Simulation summary

Within r2SCAN ΔSCF on HSE06 geometries, an Al atom (bonded to 5 O at 1.80 to 1.92 Å; 0.8 Å into the amorphous Al2O3 from the interface) in a stack of orthorhombic HfO2(100) on amorphous Al2O3 (remark: atoms' shifts narrowly missed their lab check; one small model of the interface; the frozen core made Al's shifts 12% off in test molecules) is found to have an Al 2p CLS vs. mean BE inside a-Al2O3 of -0.09 eV.